First-principles data

GAM run on InGa3N2As2 (space group R3m), O substituting for N (next to 4 Ga), 25% O (remark: doubtful) finished: M_tot per cell = 0.232 Bohr magnetons, largest atomic spin magnetic moment = 0.070 Bohr magnetons
r2SCAN+D3(BJ)-ATM run on zircon VLuO4, W atom occupying a Lu lattice site (W_Lu), 1 out of 6 finished: M_tot per cell = 3 Bohr magnetons, largest atomic spin magnetic moment = 0.896 Bohr magnetons